First-principles data

Formula & Symmetry & Case & Theory & Remark & Result \\
\hline
rhombohedral InVO2 & #166 & +1.5% shear strain between [0001] and [1-100] & PET-OMat-S (machine-learned potential) & - & lowest ω_opt(Γ) (< 0 if imaginary) 39.53 cm⁻¹ \\
Sr2AuO2I & R-3m & - & vdW-DF2 & doubtful & reciprocal of the direction-averaged inverse hole effective mass 7.004 m0 \\
Fr4Br3I & Cmmm & - & PET-MAD-S 1.6 (machine-learned potential) & doubtful: it relaxed to a cell whose proportions differ from the given one's by over 8% & ΔHf -1.90 eV atom⁻¹ \\
AgCuHgSnTe4 & I-4 & at 2 GPa & PET-OMAD-S (machine-learned potential) & - & lowest ω_opt(Γ) (< 0 if imaginary) 18.18 cm⁻¹ \\
orthorhombic Ti2GaP & #63 & - & GGA-PBEsol & without LO-TO splitting & highest optical phonon frequency at Γ 438 cm⁻¹ \\
BaS3 & Aea2 & +1.2% uniaxial strain along [010] & r2SCAN meta-GGA & - & maximum first-shell bond length around barium 3.519 Å; average Poisson strain -0.526 % \\
rhombohedral Cd2Zn3S2Te3 & #160 & - & HSE06 hybrid DFT & without LO-TO splitting & highest optical phonon frequency at Γ 312 cm⁻¹ \\
hexagonal BaAgSi & #194 & on the lattice of BaCuSi & r2SCAN meta-GGA & - & bulk resistivity at room temperature 30.4 μΩ cm \\